Calculated properties

[DFT (PBEsol)] ordered In0.5Ga0.5P [P3m1]: formation energy = -0.3 eV/atom
[PET-OMAD-S (machine-learned potential)] hcp Ag, -3.6% biaxial strain in the (0001) plane, other dimensions held: energy relative to the unstrained cell = 43.10 meV/atom, mean in-plane stress, positive in tension = -12.84 GPa
[DFT (PBEsol)] CrNbCSi [Pmm2]: formation energy = -0.1 eV/atom
[CHGNet 0.3.0 (machine-learned potential)] SnZr2HfO8 [Amm2], +1% biaxial strain in the (010) plane: energy relative to the unstrained cell = 1.263 meV/atom, mean in-plane stress, positive in tension = 1.747 GPa
[GW (G₀W₀@PBE)] AlGaIn2O6 [P-6m2]: computed smallest direct gap = 3.736 eV
[PBEsol+SOC] Mo5HfN6 [C2/m]: computed band gap = 0.0 eV
[DFT (PBEsol)] Al2In4P3As3 [Pmm2], -2% biaxial strain in the (001) plane: computed smallest direct gap = 0.644 eV
[WC] In5AlN6 [P31m]: computed band gap = 0.2 eV